DFT results

At the r²SCAN level, C₃GeSi₃ [R3m, no. 160] (at 5 GPa) shows an electronic DOS in a window of about ±0.4 eV centered on the Fermi energy of 0.173 states/eV per atom.